DFT-r2SCAN predicts that the (110) surface of GaN (F-43m) (19.1 Å slab, relaxed in the 1×1 cell, cut between atomic planes 1.59 Å apart, with Ga and N outermost on both sides) (remark: may be a surface state) has a binding energy of the highest occupied state relative to the vacuum level of 5.92 eV.